Crystal	Method	Remark	ETS − EIS, with the reactants adsorbed separately as the initial state [eV]
elementary step NH2(ads) + O(ads) → NH(ads) + OH(ads) on Si-terminated ZrSi2(021) with axes c < a < b	rev-vdW-DF2	this method missed its lab check	0.94